pair of bare Ru(0001) and, as its reference, amorphous SiO2 with 4.1 OH/nm², initial uptake of triethylaluminium after the inhibitor (dimethylamino)trimethylsilane (100 Pa; a full layer wherever it stays), precursor pressure at the surface 10 Pa / transition-state theory on r2SCAN+rVV10 (no better than guessing on published processes) (remark: this method missed its lab check on sticking probabilities; first steps on ideal surfaces, not a film's selectivity; one patch of a glass that a learned potential made; the slab has a lower form; this approach missed its lab check on selectivity; uptake on Ru(0001) is rough; uptake on SiO2 may be too high) / log10 of the uptake rate on Ru(0001) over that on SiO2 (150 °C): 13.1 / log10 of the uptake rate on Ru(0001) over that on SiO2 (250 °C): 10.8